According to r2SCAN meta-GGA, V2Fe3Rh3 (Pmmm) has a formation energy of -0.26 eV/atom.

According to r²SCAN+U, SrLaMn2O6 (I-42m) has a unscreened plasma energy of free electrons of 3.34 eV, a least unscreened plasma energy over polarisations of 3.07 eV, a lowest plasmon of 2.29 eV, a width of clear window above plasmon of 0.00 eV, a sunlight absorbed by an opaque piece of 70 % and a daylight through a 10 nm film of 75 %.

At the r2SCAN meta-GGA level, Li2TeO4 (P4122) shows an elastic constant (C11) of 140 GPa, an elastic constant (C12) of 37.6 GPa, an elastic constant (C13) of 52.4 GPa, an elastic constant (C33) of 112 GPa, an elastic constant (C44) of 60.6 GPa and an elastic constant (C66) of 34.5 GPa.

According to r²SCAN + spin-orbit coupling, Mn2Pt9Ag (P4/mmm) has a magnetic anisotropy constant of -1.41 MJ/m³ and a magnetic anisotropy energy of -0.80 meV per magnetic atom.

At the r²SCAN+U level, GaCrSbO6 (P42nm) shows a mean Bader basin volume (Ga) of 6.9 Å³, a mean Bader basin volume (Cr) of 6.8 Å³, a mean Bader basin volume (Sb) of 8.9 Å³ and a mean Bader basin volume (O) of 11.7 Å³.

At the r2SCAN meta-GGA level, CuMg30AlO32 (P4/mmm) shows a gap slope with pressure of 35.9 meV/GPa, a calculated gap slope with log volume of -6.01 eV and a hydrostatic bulk modulus of 168 GPa.

According to r2SCAN meta-GGA, AgPdSbO4 (Imma) has an elastic constant (C11) of 141 GPa, an elastic constant (C12) of 55.1 GPa, an elastic constant (C13) of 108 GPa, an elastic constant (C22) of 271 GPa, an elastic constant (C23) of 98.1 GPa and an elastic constant (C33) of 197 GPa.

At the r²SCAN+rVV10 level, C13H13N5O (P-1) shows a calculated band gap of 3.46 eV.

According to r²SCAN+rVV10 shifted to the HSE06 gap, CsDyGeBr6 (P312) has a refractive index at 589 nm (across c) of 1.96 and a refractive index at 589 nm (along c) of 1.91.

According to r²SCAN+rVV10, NbPdSe5 (Cmcm) has an interband ε2 (3 eV) of 8.8 and an interband ε2 (5 eV) of 7.5.

According to r2SCAN meta-GGA, LuNpPO (Pmc21) has a formation energy of -2.08 eV/atom.

According to HSE06 hybrid DFT, ordered Li2Ge0.5Si0.5VO5 (P-4m2) has a calculated band gap of 3.83 eV.